Calculated properties

[PBEsol] VNb2 (I4/mmm), with the lattice vectors of VMo2: density of states within about 0.2 eV of the Fermi level = 1.347 states/eV per atom, mean Fermi velocity = 4.508 10⁵ m/s
[HSE06] VW (Amm2) (remark: doubtful): density of states within about 0.2 eV of the Fermi level = 0.880 states/eV per atom